1. sinoite (disilicon dinitride oxide), vacancy-assisted diffusion of substitutional C on N sites, path: the lowest for long-range travel along one line, charge 0: r²SCAN (remark: a rival form or path lies close; it may have changed its form; not checked against measurements) migration energy at +2% biaxial strain in the (001) plane 4.872 eV